Calculated properties

Compound; Space group; System; Theory; Average DOS within approximately ±0.2 eV of the Fermi level [states/eV per atom]
Sr2CaAl3; P4/mmm; on the lattice of Sr2CaMg3; revTPSS; 0.634